RhNi2Fe [P4/mmm, No. 123], (111) face, RhNi2Fe-terminated, with RhNi2Fe beneath
functional: r2SCAN
workfunction: 4.8 eV

AlGa2PtLa [Imm2, No. 44], (011) face, terminated by half a plane of La, with Ga beneath
functional: r2SCAN
workfunction: 2.8 eV

BiSr2 [I4/mmm, No. 139], (101) face, terminated by half a plane of Sr, with Sr and Bi beneath
functional: r2SCAN+rVV10
workfunction: 2.4 eV

Sn3PdBa [I4mm, No. 107], (001) face, Pd-terminated, with 2 Sn beneath
functional: r2SCAN
workfunction: 4.6 eV